DFT results

With HSE06, we obtain for Rb₂MgSiSe₄ in I4̄2m (on the lattice of Rb2MgSiS4) a mean distance to the nearest neighbour of 2.547 Å and a mean distance from the Se site to its first shell of neighbours of 2.282 Å.

Calculations on Rb₄HClBr₂ in P2/m (on the lattice of K4HClBr2) with HSE06 yield a mean distance to the nearest neighbour of 3.111 Å and a mean distance from the Rb site to its 6 nearest neighbours of 3.202 Å.

Calculations on Ti2GaN in R-3m (+0.75% shear strain between [1-100] and [0001]) with r²SCAN yield a mean distance to the nearest neighbour of 2.249 Å, a shortest distance from N to its first shell of neighbours of 2.076 Å and a longest distance from N to its first shell of neighbours of 2.081 Å.

With r²SCAN, we obtain for the Ti-Cu-Pd compound Ti₃Cu₂Pd in P4/mmm (on the lattice of Ti3Ir2Pd) a mean distance to the nearest neighbour of 2.706 Å and a mean distance from the Cu site to its 12 nearest neighbours of 2.761 Å.

With HSE06, we obtain for Na₂BaSnCl₆ (sodium barium tin chloride) in R3 (on the lattice of Na2SrSnCl6) a mean distance to the nearest neighbour of 2.770 Å and a mean distance from the Ba site to its 6 nearest neighbours of 3.066 Å.

Calculations on the Nb-Pt-Al compound Nb₂PtAl₃ in Cmmm (+2% biaxial strain in the (001) plane, other dimensions held) with r²SCAN yield a mean distance to the nearest neighbour of 2.758 Å, a shortest distance from Pt to its first shell of neighbours of 2.732 Å and a longest distance from Pt to its first shell of neighbours of 2.994 Å.

Calculations on Al₂O₃ (aluminum oxide) in Pnma with r²SCAN yield a mean distance to the nearest neighbour of 1.782 Å, a lattice constant a of 5.368 Å, a lattice constant b of 2.797 Å and a mean distance from the Al site to its first shell of neighbours of 2.233 Å.

With PBEsol, we obtain for YPdSn in P-62m (on the lattice of LaPdSn) a mean distance to the nearest neighbour of 2.937 Å and a mean distance from the Y site to its 11 nearest neighbours of 3.254 Å.

Calculations on Rb₃LaBr₆ (rubidium lanthanum bromide) in C2/m (on the lattice of Rb3LaCl6) with r²SCAN yield a mean distance to the nearest neighbour of 2.974 Å and a mean distance from the Br site to its first shell of neighbours of 2.881 Å.

Calculations on HgF (mercury fluoride) in I4/mmm with HSE06+D3 (remark: doubtful: two programs disagree under rVV10) yield a mean distance to the nearest neighbour of 2.143 Å, a shortest distance from F to its first shell of neighbours of 2.143 Å and a longest distance from F to its first shell of neighbours of 2.143 Å.

Calculations on CaZn2GaSi in I-4m2 (on the lattice of CaZn2AlSi) with r²SCAN yield a mean distance to the nearest neighbour of 2.624 Å and a mean distance from the Ga site to its 8 nearest neighbours of 2.698 Å.

With r²SCAN, we obtain for IrNi₂MgB (iridium nickel magnesium boride) in P4/mmm (on the lattice of IrNi2InB) a mean distance to the nearest neighbour of 2.147 Å and a mean distance from the Mg site to its 12 nearest neighbours of 2.815 Å.

With r²SCAN, we obtain for Ba₂ZrTiN₄ (barium zirconium titanium nitride) in I4̄ (on the lattice of Ba2HfZrN4) a mean distance to the nearest neighbour of 2.193 Å and a mean distance from the Ti site to its 4 nearest neighbours of 1.955 Å.

Calculations on In₃Ga₂P₄Sb in Cm (+2.25% shear strain between [100] and [010]) with HSE06 yield a mean distance to the nearest neighbour of 2.450 Å, a shortest distance from Sb to its first shell of neighbours of 2.610 Å and a longest distance from Sb to its first shell of neighbours of 2.800 Å.

Calculations on Hf₂TaNbGe₂ (hafnium tantalum niobium germanide) in Immm (+1.5% shear strain between [001] and [010]) with r²SCAN yield a mean distance to the nearest neighbour of 2.751 Å, a shortest distance from Ta to its first shell of neighbours of 2.724 Å and a longest distance from Ta to its first shell of neighbours of 2.773 Å.

With r²SCAN, we obtain for CdGaAsS in R3m (+2% biaxial strain in the (0001) plane, other dimensions held) a mean distance to the nearest neighbour of 2.445 Å, a shortest distance from As to its first shell of neighbours of 2.502 Å and a longest distance from As to its first shell of neighbours of 2.635 Å.

With r²SCAN, we obtain for TaTi₃C₂ (tantalum titanium carbide) in Pm (on the lattice of HfTi3C2) a mean distance to the nearest neighbour of 2.129 Å and a mean distance from the Ta site to its 3 nearest neighbours of 2.168 Å.

Calculations on La2InGa3Al4 in Amm2 (+1.6% uniaxial strain along [001], other dimensions held) with r²SCAN yield a mean distance to the nearest neighbour of 2.760 Å, a shortest distance from In to its first shell of neighbours of 2.706 Å and a longest distance from In to its first shell of neighbours of 2.770 Å.

With r²SCAN, we obtain for sphalerite ZnSe (+3.6% shear strain between [110] and [001]) a mean distance to the nearest neighbour of 2.440 Å, a shortest distance from Zn to its first shell of neighbours of 2.440 Å and a longest distance from Zn to its first shell of neighbours of 2.467 Å.

Calculations on KAgSe (potassium silver selenide) in P4/nmm (+5.4% shear strain between [001] and [110]) with HSE06 yield a mean distance to the nearest neighbour of 2.966 Å, a shortest distance from Se to its first shell of neighbours of 2.794 Å and a longest distance from Se to its first shell of neighbours of 2.825 Å.

Calculations on the Rh-Ag-In compound Rh₂AgIn in P4/mmm (on the lattice of Rh2ZnIn) with r²SCAN yield a mean distance to the nearest neighbour of 2.675 Å and a mean distance from the Ag site to its 8 nearest neighbours of 2.694 Å.

Calculations on MgSc2GeO6 in R3 (on the lattice of MgSc2SnO6) with r²SCAN yield a mean distance to the nearest neighbour of 1.995 Å and a mean distance from the Ge site to its 6 nearest neighbours of 1.957 Å.

Calculations on SrCaIr4Ge4 in Cmmm (+1.5% biaxial strain in the (001) plane, other dimensions held) with r²SCAN yield a mean distance to the nearest neighbour of 2.627 Å, a shortest distance from Ge to its first shell of neighbours of 2.466 Å and a longest distance from Ge to its first shell of neighbours of 2.814 Å.

Calculations on ZrMo₂O₈ (zirconium molybdenum oxide) in Pmn2₁ (+1.6% biaxial strain in the (001) plane, other dimensions held) with r²SCAN yield a mean distance to the nearest neighbour of 1.784 Å, a shortest distance from O to its first shell of neighbours of 1.689 Å and a longest distance from O to its first shell of neighbours of 2.060 Å.